Calculated properties

According to the study of a defect (r²SCAN, against HSE06's band edges, with one trapped carrier's self-interaction removed), Ga on the Si site (Ga_Si) in moganite (SiO₂) has a defect's formation energy in mid-gap, under the growth that favours it of 0.84 eV. According to the study of a defect (r²SCAN+rVV10, against HSE06's band edges), interstitial Li in In7GaP8 (space group F-43m) has a defect's formation energy in mid-gap, under the growth that favours it of 0.02 eV and an interstitial's formation energy in mid-gap, from its element of -0.91 eV.